Computed values

We ran HSE12 on tetragonal Sn$_{4}$GeTe$_{5}$(100) surface [I4, No. 79] (19.7 Å thick layer) and found that its electron affinity (EA) is 3.5 eV.
When orthorhombic ZnVO$_{3}$(001) surface [Pnma, No. 62] (5.0 Å thick layer) is calculated with r2SCAN, the electron affinity (EA) is 4.4 eV.
When orthorhombic ScAsSe(001) surface [Pnma, No. 62] (18.1 Å thick layer) is calculated with TASK, the electron affinity (EA) is 4.2 eV.
When a 2D sheet of orthorhombic WSSe [Pmma, No. 51] (layer count 1) is calculated with r²SCAN+D3(BJ), the electron affinity (EA) is 3.8 eV.
We ran PBEsol on Al substituting for Ge in a sheet of GeO (12.5% Al) (remark: doubtful) and found that its electron affinity (EA) is 3.4 eV.
When a 2D sheet of trigonal HfSn$_{2}$Se$_{6}$ [P$\bar{3}$1m, No. 162] (number of layers: 3) is calculated with PBEsol, the electron affinity (EA) is 5.8 eV.
When tetragonal rubidium uranate(100) surface [I4/mmm, No. 139] (4.3 Å thick layer) is calculated with HSE06, the electron affinity (EA) is 1.0 eV.
We ran HSE06 on cotunnite lead chloride(001) surface [Pnma, No. 62] (10.0 Å thick layer) and found that its electron affinity (EA) is 4.0 eV.